AlP (F-43m) with C on 1.56% of the Al sites (3.8×10²⁰ cm⁻³), periodic array of neutral dopants, at the undoped r2SCAN lattice, no spin-orbit coupling; DFT-r2SCAN (remark: not checked against measurements); theoretical mean energy of the minority-spin impurity band in the gap (above the valence band edge) 1.75 eV; theoretical bottom of the minority-spin impurity band in the gap (above the valence band edge) 1.50 eV; theoretical top of the minority-spin impurity band in the gap (above the valence band edge) 1.83 eV; filling of the minority-spin impurity band in the gap 10 %; share on C of the minority-spin impurity band in the gap 22 %; share on C's neighbors of the minority-spin impurity band in the gap 37 %
Ni(tmeda)Cl adsorbed on Ni/Si-terminated NiSi(010) (axes b < a < c), tmeda: tetramethylethylenediamine; rev-vdW-DF2 (remark: this method missed its lab check); formation energy (against Ni(s), CH4(g), NH3(g), HCl(g) and H2(g)) 2.76 eV
amorphous Al$_2$O$_3$ surface carrying 7.2 × 10¹⁴ OH/cm², band of the bend of OH bonded to three Al (the lower in wavenumber of 2 such; one mode per cell) at the reacting site before the step O-H* + HfCl4 → O-HfCl3* + HCl, A$_{cell}$ = 1.1 nm²; DFT-PBEsol (remark: not checked against measurements; one small patch, and a learned potential made the glass; other bonds also changed, which the equation doesn't show); infrared intensity (per cell, field normal to the surface) 12 km/mol
F-terminated m-HfO$_2$($\bar{1}$11) (18.3 F nm⁻²), C atom (bonded to N and 3 C; one of 2 alike) of intact adsorbed SiH2(NHtBu)2, adsorbed at a surface density of 0.76 × 10¹⁴ per cm²; r2SCAN on r2SCAN+rVV10 geometries (remark: the surface is metastable, as it has a lower form; a bond of the surface opens); Bader charge of C (ground state) 0.42 e; Bader charge of C (with the core hole, counting its charge) -0.69 e; adsorbate's gain of Bader electrons with the core hole (which overstates the charge transfer) 0.08; range of the initial-state C 1s shifts over the like atoms (highest less lowest) 0.12 eV
Zn substituting for Hf near the a-HfO$_2$/a-InGa$_3$Zn$_2$O$_8$ interface, site in the amorphous HfO$_2$ film, 0.9 Å off interface 2, CN = 6 (O); DFT-r2SCAN (remark: one site in one model; a metastable level in HSE06; the glass itself may hold the carrier; the same calculation in HSE06 missed its lab check); transition level above valence band of amorphous InGa3Zn2O8 (-1/-2) 0.64 eV
hafnium zirconium oxide (HfZrO$_4$) (Pc, no. 7), N–Ti complex ($\mathrm{N_{O}}$–$\mathrm{Ti_{Hf}}$), polar orthorhombic phase, Hf and Zr in alternate (001) planes, charge 0, spin 1/2, on the O site with 2 Hf and 1 Zr at a mean 2.11 Å, about C1 symmetry, nucleus: O with 1 Hf at 2.05 Å, 1 Ti at 2.07 Å and 1 Zr at 2.16 Å, 2.62 Å from the atom with the most spin; DD-PBE0 on HSE06 geometries (remark: this charge is never the stable one; the sign means little, as η is near 1); quadrupole coupling eQVzz/h of ¹⁷O 1.65 MHz
gaseous RuCl4, name: ruthenium tetrachloride; binary-encounter-Bethe (BEB) theory on G0W0 levels//ωB97X-D3(BJ) (remark: not checked against measurements; a ground state's spin is unsure); total electron-impact ionization cross section at 10 eV 0.0102 Å²; total electron-impact ionization cross section at 12 eV 0.415 Å²; total electron-impact ionization cross section at 15 eV 2.61 Å²; total electron-impact ionization cross section at 20 eV 7.27 Å²; total electron-impact ionization cross section at 30 eV 13.2 Å²; total electron-impact ionization cross section at 50 eV 17.9 Å²
Si(100)-(2×1):F with one F per dimer Si atom, one impact of a neutral 50 eV Ar atom, 75° from the surface normal, b = 1.24 Å from F (1.5 Å above the top) and b = 0.74 Å from F (1.5 Å above the top), T$_{slab}$ = 0 K, depth below the uppermost host atom, negative above; r2SCAN molecular dynamics (remark: one trajectory, not a mean); kinetic energy of the projectile (at 0.8 fs) 50.02 eV; kinetic energy of the projectile (at 5 fs) 49.97 eV; kinetic energy of the projectile (at 9.2 fs) 49.80 eV; kinetic energy of the projectile (at 13.4 fs) 49.56 eV; kinetic energy of the projectile (at 17.6 fs) 49.57 eV; kinetic energy of the projectile (at 21.8 fs) 49.77 eV